CaIn2Ge2 (space group P-3m1), Na substituting for Ca, 1 in 6
functional: WC
remark: doubtful: it includes the strain energy of another functional's geometry
substitutional energy: 1.41 eV

Fe, film, in (0001) orientation,, thickness ~8 Å, Ag replacing the outermost Fe atoms
functional: MS0
mean density of states in a window of roughly ±0.2 eV centred on EF: 0.677 states/eV per atom
spin polarization ratio near the Fermi energy: -46.37 %
largest local magnetic moment (spin contribution): 2.494 μ_B